Task: estimate the HSE06+D3(BJ) result for V2CP2 [C2/m].
Answer: atomic volume 10.7 Å3/atom

Q: What does PBEsol give for Zn₂SnO₄ [Imma, orthorhombic]?
A: The atomic volume is 11.6 Å3/atom.